Calculated properties

amorphous InGaZnO4 of low density (5.24 g/cm³), Zn atom (bonded to 4 O; 3.94 Å from the defect) at an O vacancy holding one H (charge -1; as H on metal; the missing O was bonded to 1 In, 2 Ga and 1 Zn; nearest metals Zn at 1.6 Å, In at 2.0 Å, Ga at 2.3 Å, In at 3.2 Å and Ga at 3.4 Å) | r2SCAN meta-GGA (remark: not checked against measurements; a learned potential made the glass; it may ionize in a larger cell; metals trap two of the electrons, and in HSE06 such forms are almost never as stable as charge +1; without the cell's charged background, about 0.2 eV higher per unit of positive charge; with the core hole its sign may differ) | initial-state Zn 1s core-level binding energy shift relative to the Zn average in the defect-free film 0.02 eV | initial-state Zn 1s core-level binding energy shift relative to the same atom in the defect-free structure 0.19 eV